First-principles data

crystal, symmetry, case, method, theoretical minimum direct gap minus fundamental gap [eV], n-region electron density-of-states mass m_de [m₀]
InGeSe3, "P-31m, trigonal", "plane: (1 0 0), donors: 10, acceptors: 10, bias: 0.3, permittivity: 4.25", HSE06 with spin-orbit coupling, 0.20, 0.19